First-principles data

Crystal & Space group & System & Method & Remark & Result \\
\hline
clean (-111)-oriented monoclinic HfO2 surface & - & surface O atom (bonded to 2 Hf, and to Ta of the adsorbate; 0.1 Å above the adsorbate-free surface's top heavy atom) beside reacted TaF5 (split into F4Ta (on Hf and O) and F (on Hf)), surface concentration Γ = 0.76 nm⁻² & HSE06 ΔSCF on r2SCAN+rVV10 geometries & its lab check passed, but had no case like this; other products may be lower & core-level O 1s binding energy (from the vacuum level of the adsorbate-free surface, calibrated to one measured line) 535.89 eV; core-level O 1s binding-energy shift (relative to the substrate's own line) 0.40 eV \\
α-As2Te3 & C2/m & interstitial Pt & hybrid DFT (HSE06) & a lower state may be missing; spin-orbit coupling matters here, and is left out; less sure for a partly filled d or f shell; a charge may not be stable; this method missed its lab check & transition level above valence band (+3/0) 0.23 eV; transition level below conduction band (+3/0) 0.51 eV \\
Ge(100)-(2×1), with one OH and one H on each dimer, and every OH on the same side of the row & - & band of the C-H stretch of CH2 bonded to C and N (mixed with the symmetric C-H stretch of CH3 bonded to N; the lower in wavenumber of 2 such; one mode per cell) at the reacting site after the step O-H* + Hf(NEtMe)4 → O-Hf(NEtMe)3* + HNEtMe, 1.3 nm² cell & rev-vdW-DF2 & not checked against measurements; the product may have lower forms & infrared intensity (per cell, field normal to the surface) 0.8 km/mol \\
α-cristobalite SiO2(101) surface with 4.9 single silanol groups per nm² & - & C atom (in C2H4Ga; bonded to 2 H, C and Ga; one of 2 alike) of the adsorbed product of the step O-GaEt2* → O-Ga(CH2CH2)* + C2H6 (earlier: GaEt3 binds at O-H and loses Et as C2H6), surface concentration Γ = 0.61 nm⁻² & HSE06 ΔSCF on r2SCAN+rVV10 geometries & its lab check passed, but had no case like this; the product may have lower forms & core-level C 1s binding energy (from the vacuum level of the adsorbate-free surface, calibrated to one measured line) 288.96 eV \\
bare GaAs(110) & - & etch step *GaCl + HCl(g) → *GaCl-Cl + H (on 1 As), where Cl is shared with Ga (HCl splitting its H-Cl bond; once the site has reacted with 1 HCl), 1.35 nm² cell & HSE06-D3(BJ)//r2SCAN+rVV10 & its k-points omit Γ, so the gap may be too wide & computed gap of the thin slab with its surface states (before the step) 2.06 eV; highest occupied level of the slab (before the step, relative to vacuum) -5.94 eV; lowest unoccupied level of the slab (before the step, relative to vacuum) -3.88 eV; computed gap of the thin slab with its surface states (with the products adsorbed) 2.03 eV \\
aqueous cleavage of the Si-O bond of Si(OH)3-OAs(OH)2 (a cluster model of arsenic-doped oxide) by H3PO4 with H3O⁺ & - & explicit solvation by 3 extra waters, 1 molar etchant in preassociated form, associative channel, distinct from the lowest channel identified & PBE0-D3(BJ)/SMD//B3LYP-D4 & this method missed its lab check; a structure keeps a stray imaginary mode & Gibbs energy barrier at 25 °C (largest rise from the reactants or any minimum reached first) 57.1 kJ/mol \\
Si2N2O & Cmc21 & F on O's site next to P on Si's site, charge +1, spin 1/2, about C1 symmetry, nucleus: N with 1 P at 1.65 Å and 2 Si at 1.77 to 1.78 Å, 1.65 Å from the atom with the most spin & hybrid DFT (HSE06) & - & isotropic ¹⁴N hyperfine coupling a 16.8 MHz; axial ¹⁴N hyperfine coupling b (A∥ = a + 2b) 7.63 MHz; quadrupole coupling eQVzz/h of ¹⁴N -2.74 MHz; field-gradient asymmetry η 0.70; net spin on the atom (in its Voronoi cell) 0.134 electrons; net s spin on the atom (in its PAW sphere) 0.007 electrons \\
amorphous In-Ga-Zn oxide (In:Ga:Zn = 3:2:1) & - & Ga atom (bonded to 5 O; 3.21 Å from the defect) at an O vacancy holding two H (charge +2; as one H on metal and a hydroxyl; the missing O was bonded to 2 In, 1 Ga and 1 Zn; nearest metals Zn at 1.8 Å, Ga at 1.9 Å, In at 2.8 Å, In at 2.8 Å and In at 3.2 Å) & HSE06 on r2SCAN geometries & such values missed their lab check; a learned potential made the glass & quadrupole coupling C_Q of ⁷¹Ga -30.3 MHz \\
solid Cr(C10H21O)3O (C10H21O has SMILES CC(C)(C)C(C)([O-])C(C)(C)C) & - & molecular crystal, space group C2/c, 4 formula units per primitive cell & rev-vdW-DF2 & - & density 1.159 g/cm³; lattice constant along the unique axis 8.182 Å \\
zinc-blende indium monophosphide & - & complex formed by beryllium on the indium site and phosphorus on the indium site (Be_{In}–P_{In}), charge +1, atom: In with 4 P at 2.54 to 2.68 Å, 4.2 Å from the defect & DFT (r2SCAN) & - & Bader charge of In (ground state) 0.82 e; change in the Bader charge of In (from the perfect crystal) 0.00 e \\
Hf2Si2O5N2 (amorphous) & - & reaction Hf-O + H2 → Hf-H + H-O of one molecule with one Hf-O bond, for cleavage of one 2.21 Å bond selected for a low transition-state energy, where the attacked Hf has 6 O neighbors and the departing O has 3 Hf neighbors, with angles of 99° and 137° to the bond at that O & PBE0-D3(BJ) on r2SCAN+rVV10 geometries & a learned potential made the glass; the attacked bond doesn't fully break; a higher saddle may lie on the way & computed gap of the cell at Γ (at the transition state) 4.90 eV \\
2H-MoS2 (P63/mmc) with a substitutional C_S density of 7.7×10²⁰ cm⁻³ (2.08% of the S sublattice) & - & layered bulk, neutral dopants in a periodic supercell, undoped r2SCAN+rVV10 lattice parameters, without SOC & LAK on r2SCAN+rVV10 geometries & not checked against measurements & energy of the conduction valley at K relative to the band edge (undoped host) 0.040 eV; change on doping in the energy of the conduction valley at K relative to the band edge -0.084 eV \\
surface-hydroxylated (0001) α-Al2O3 (areal density of bridging OH = 15.3 nm⁻²) & - & C atom (bonded to 3 H and C; one of 4 alike) of intact adsorbed Ti(OEt)4, surface concentration Γ = 0.73 nm⁻² & PBEsol ΔSCF on r2SCAN+rVV10 geometries & not checked against measurements & core-level C 1s binding-energy shift (relative to C bonded to 3 H and C in gaseous Ti(OEt)4) -0.79 eV \\
Cu & Fm-3m & randomly placed Ge atoms on Cu sites, 5.8 per 100 lattice sites & DFT-PBEsol & - & root-mean-square displacement of the atoms from their lattice sites 0.04 Å; largest principal strain against the perfect crystal at equal volume (in any cell, uncertain by up to 2 points) 0.4 % \\
the reaction CCHCC* → CCHC* + C* on Si-terminated HfSi(210) (axes b < c < a) & - & - & harmonic transition-state theory on rev-vdW-DF2 & this method missed its lab check on barriers; the surface itself rearranges & log10 of the backward rate constant in s⁻¹ (300 °C, per site at unit coverages) 4.6 \\
Cl_Cu at the Al-terminated θ-CuAl2(001)/N-terminated WC-type TaN(0001) coincidence interface & - & substituting on the most compressed Cu site, one solute atom per 1.08 nm², matched at 3:15 surface cells, rotated by 15°, TaN strained by 0.1% and -3.7% & DFT (r2SCAN) & not checked against measurements; an idealized interface, with no sites tried inside the TaN; the solute relaxes over 1 Å off that site & segregation energy from its most stable form, off the lattice sites beside an empty Cu site, in bulk CuAl2 (negative if bound) -0.87 eV \\
amorphous InZnO_x (In/Zn = 5/1) & - & O atom (bonded to 3 In and 1 Zn; 2.69 Å from the defect) at an O vacancy holding one H (charge +1; as H on metal; the missing O was bonded to 4 In; nearest metals In at 2.0 Å, In at 2.4 Å, In at 2.4 Å, In at 2.9 Å and In at 3.4 Å) & DFT (r2SCAN) & not checked against measurements; a learned potential made the glass; without the cell's charged background, about 0.2 eV higher per unit of positive charge; with the core hole its sign may differ & initial-state O 1s binding-energy shift (relative to its element's mean in the defect-free film) 0.60 eV; initial-state O 1s binding-energy shift (relative to the same atom without the defect) 0.34 eV \\
the gas-phase ligand exchange Co(CH2CHCH2)(CO)3 + AlH(CH3)2 → CoH(CO)3 + Al(CH2CHCH2)(CH3)2 & - & - & ωB97X-D3(BJ) (ωB97X-V for some structures) & - & activation entropy at 298 K and 1 bar (from separated reactants, singlet path) -170.6 J/(mol K); zero-point contribution to the activation enthalpy (from separated reactants, singlet path) -0.5 kJ/mol \\
elementary step *CO2 → *CO + *O over Sc/Si-terminated ScSi(010) (lattice parameters ordered c < a < b) & - & - & r2SCAN+rVV10//rev-vdW-DF2 & not checked against measurements & reaction energy (each species adsorbed separately) -0.11 eV \\
monoclinic (P21/c) ZrO2 with Ba on 6.25% of the cation sites and compensating vacancies on 3.12% of the O sites & - & clamped to the polar phase's (111) plane at +2% biaxial strain, in its own lowest orientation, one quasi-random Zr30Ba2O62 cell & r2SCAN+rVV10 & - & mean bond length of Ba 2.605 Å \\
beta-Si3N4 & P63/m & C on Si's site next to Ge on Si's site, net spin 1 μB at charge +1 and 0 μB at charge 0, in a metastable form at charge 0 & DD-r2SCAN & such values missed their lab check & vertical emission energy if radiative (electron capture at charge +1) 4.12 eV; vertical photoionization energy (hole release from charge +1) 2.83 eV \\
interface-adjacent H interstitial in the Al2O3/In0.5Ga0.5As(110) heterostructure & - & 0.3 Å into the amorphous Al2O3 from interface 2, the lower (110) face of In0.5Ga0.5As against Al2O3, bonded to 1 As at charge +1, bonded to 1 Al + 1 Ga at charge -1 & HISS & one site in one model; shallow levels aren't counted; includes a wider rearrangement of the stack & stable charge with the Fermi level at the VBM of In0.5Ga0.5As 1 e; stable charge with the Fermi level at the CBM of In0.5Ga0.5As -1 e \\
oxygen vacancy (V_O) close to the interface of indium-terminated InP(001) with Al2O3 & - & 0.1 Å into the amorphous Al2O3 from interface 1, the upper cation-terminated (001) face of InP against Al2O3, at a site bonded to 1 Al + 2 In & HISS & one site in one model; includes a wider rearrangement of the stack; not converged with the cell's size; a lower structure may be missing; the same calculation in HSE06 missed its lab check & transition level above valence band of InP (+2/0) 0.58 eV \\
wurtzite aluminium nitride & P63mc, no. 186 & strontium on the aluminum site (Sr_{Al}), overall spin moment 2 μB when the defect charge is +1, 1 μB when it is 0 & DD-r2SCAN & such values missed their lab check & vertical emission energy if radiative (electron capture at charge +1) 4.51 eV; vertical photoionization energy (electron release from charge 0) 6.21 eV; vertical emission energy if radiative (hole capture at charge 0) 0.44 eV; vertical photoionization energy (hole release from charge +1) 2.14 eV \\